Simulation summary

Formula & Symmetry & Case & Theory & Mean outward shift of the defect site's first shell of neighbours [Å] & Largest shift of a host atom [Å] \\
\hline
Ti2Te3 & R-3 & neutral Te_Ti (7-fold site), cell size N_atoms = 30 & r²SCAN & 0.183 & 0.301 \\
ordered Sn0.25Ge0.6875Si0.0625 & P3m1 & neutral V_Ge (site 1 of 11), cell size N_atoms = 48 & r²SCAN & -0.247 & 0.366 \\
MgSn3Zn2O6 & Cm & neutral Sn vacancy (site 3 of 3), 24-atom cell & r2SCAN+D3(BJ) & 0.293 & 1.288 \\
La3Y2LuO9 & P3m1 & neutral V_Y (site 1 of 2), cell size N_atoms = 30 & r²SCAN & 0.192 & 0.435 \\
ordered AlP0.125As0.375Sb0.5 & Pm & neutral V_Al (site 5 of 8), cell size N_atoms = 32 & r²SCAN & -0.141 & 0.318 \\
CdVO3 & Pnma & neutral O vacancy (1-fold site), 40-atom cell & HSE & 0.179 & 0.507 \\
Y6ZnTe3S2 & C2/m & neutral Te_Y (site 2 of 2), cell size N_atoms = 36 & r²SCAN & 0.215 & 0.584 \\
Hf4SSe3Te4 & Pm & neutral S-on-Te antisite (site 4 of 4), 24-atom cell & r2SCAN+D3(BJ) & -0.083 & 0.093 \\